Calculated properties

[rVV10] monoclinic YTaS4 [P2/m, No. 10]: bulk modulus K = 38 GPa
[optB86b-vdW] trigonal AgLi2LaBi2 [P-3m1, No. 164]: bulk modulus K = 46 GPa
[PET-OMat-S+D3(BJ) (machine-learned potential)] C2H16Ga9N [P21]: bulk modulus K = 8 GPa
[BEEF-vdW] LiBa2O6I [Fm-3m]: bulk modulus K = 76 GPa
[r2SCAN] Ti2AlSi2 [Immm]: bulk modulus K = 144 GPa
[PET-OMat-S (machine-learned potential)] tetragonal Co3Ni2Si5 [P4/mmm, No. 123]: bulk modulus K = 192 GPa
[PBEsol] rhombohedral Cd3HgS2Te2 [R3m, No. 160]: bulk modulus K = 48 GPa
[r2SCAN] cubic Hf4O [Pm-3m, No. 221]: bulk modulus K = 146 GPa
[HSE06] gamma-MoC [P-6m2, No. 187]: bulk modulus K = 392 GPa
[PET-OMat-S (machine-learned potential)] rhombohedral Zr2CoNiSi2 [R-3m, No. 166]: bulk modulus K = 129 GPa
[r2SCAN] hexagonal MnAl6Pb2 [P-62m, No. 189]: bulk modulus K = 52 GPa
[PET-OMAD-S (machine-learned potential)] SnSi5N8 [I-4]: bulk modulus K = 231 GPa
[HSE06] tetragonal Sc2HfIn [P4/mmm, No. 123]: bulk modulus K = 78 GPa
[PBEsol] hexagonal In4SiC4 [P6_3mc, No. 186]: bulk modulus K = 114 GPa
[PBEsol] rhombohedral Fe2RuB3 [R32, No. 155]: bulk modulus K = 315 GPa
[PET-MAD-S 1.6 (machine-learned potential)] monoclinic Zn3Mg3Se5Te [C2/m, No. 12]: bulk modulus K = 41 GPa